DFT results

crystal; space group; system; theory; ionization potential (IP) [eV]; measured
Nb2O5; Pmmn, no. 59; (0 1 0) surface plane, 12.8-Å-thick slab; r2SCAN; 6.08; Nb2O5 (phase not stated): ionisation energy = 7.79 eV